Calculated properties

Ge at the Al position next to a H interstitial defect (Ge(Al)–Hᵢ) in alpha-Al₂O₃ (charge -1, spin 1/2, about C3 symmetry, nucleus: Al with 6 O at 1.80 to 1.99 Å, 3.83 Å from the atom with the most spin, mean of 3 alike) was studied in DFT-HSE06 (remark: the isotropic part lacks core polarization), where its smallest-magnitude principal component of A(²⁷Al) equals 3.07 MHz, its intermediate-magnitude principal value of the ²⁷Al hyperfine tensor equals 3.58 MHz and its largest-magnitude principal value of the ²⁷Al hyperfine tensor equals 4.99 MHz.